[DFT (PBE)] triclinic potassium iodate, Si incorporated on the I sublattice (site 4 of 4), 25% Si doping (remark: doubtful): avg. dopant–NN distance (3 neighbors) = 1.583 Å